PBEsol on HSE06 geometries run on m-zirconium oxide, gallium incorporated on the zirconium sublattice, charge +1, spin 1, about C1 symmetry, nucleus: O with 2 Zr at 2.06 to 2.11 Å and 1 O at 2.32 Å, 3.04 Å from the atom with the most spin (remark: a lower, rearranged state exists) finished: isotropic hyperfine interaction with the oxygen-17 nucleus = -12.2 MHz, ¹⁷O anisotropic HFCC A_aniso (A∥ = A_iso + 2A_aniso) = -40.3 MHz, nuclear quadrupole coupling constant of ¹⁷O = -8.65 MHz, ∫(ρ↑ − ρ↓) dV over the atom's Voronoi cell = 0.554 electrons
DD-PBE0 on HSE06 geometries run on low quartz (silicon dioxide), complex of magnesium incorporated on the silicon sublattice and sulfur incorporated on the oxygen sublattice, charge +1, spin 1/2, about C1 symmetry, nucleus: O with 1 Si at 1.57 Å and 1 Mg at 1.84 Å, 3.06 Å from the atom with the most spin (remark: this charge is never the stable one) finished: isotropic hyperfine interaction with the oxygen-17 nucleus = -4.30 MHz, ¹⁷O anisotropic HFCC A_aniso (A∥ = A_iso + 2A_aniso) = -1.29 MHz, nuclear quadrupole coupling constant of ¹⁷O = -2.67 MHz, ∫(ρ↑ − ρ↓) dV over the atom's Voronoi cell = 0.008 electrons
DD-PBE0 on HSE06 geometries run on rutile GeO2 (P42/mnm), Al on Ge's site next to Ga on Ge's site, charge 0, spin 1, about Cs symmetry, nucleus: O with 1 Ge at 1.95 Å, 1 Al at 2.00 Å and 1 Ga at 2.06 Å, with the most spin finished: isotropic hyperfine interaction with the oxygen-17 nucleus = -26.9 MHz, ¹⁷O anisotropic HFCC A_aniso (A∥ = A_iso + 2A_aniso) = -64.4 MHz, nuclear quadrupole coupling constant of ¹⁷O = -12.6 MHz, ∫(ρ↑ − ρ↓) dV over the atom's Voronoi cell = 0.849 electrons
DD-PBE0 on HSE06 geometries run on monoclinic hafnium dioxide, complex of strontium incorporated on the hafnium sublattice and an oxygen vacancy, charge -1, spin 1/2, on the O site with 3 Hf at a mean 2.08 Å, about C1 symmetry, nucleus: O with 4 Hf at 2.17 to 2.28 Å, 2.18 Å from the atom with the most spin finished: isotropic hyperfine interaction with the oxygen-17 nucleus = -23.1 MHz, ¹⁷O anisotropic HFCC A_aniso (A∥ = A_iso + 2A_aniso) = -5.78 MHz, nuclear quadrupole coupling constant of ¹⁷O = 0.65 MHz, ∫(ρ↑ − ρ↓) dV over the atom's Voronoi cell = 0.090 electrons